Q: What does r²SCAN give for an O vacancy in amorphous In-Hf oxide (In:Hf = 5:1) (remark: a learned potential made the glass; not checked against measurements; the RPA puts such levels lower in energy; leaves out sites that trap nothing; some of its traps are shallow in r2SCAN, and may ionise in a larger cell)?
A: The standard deviation of the (+2/0) charge transition level over sites is 0.34 eV, the spread (1σ) of the +2/0 defect transition level over sites, once any downhill hop has occurred in each charge state is 0.32 eV and the SD over sites of the +2/0 charge transition level, without a site change between charge states is 0.38 eV.

Task: estimate the HSE06 (relaxed in HSE06) result for oxygen vacancy (V_O) in amorphous indium tin oxide with In:Sn = 5:1 (remark: a learned potential made the glass; not checked against measurements; the RPA puts such levels lower in energy; some of its traps are shallow in r2SCAN, and may ionise in a larger cell; leaves out sites that trap nothing; at some sites another trap is over 1 eV lower).
Answer: standard deviation of the (+2/0) charge transition level over sites 0.45 eV and spread (1σ) of the +2/0 defect transition level over sites, once any downhill hop has occurred in each charge state 0.38 eV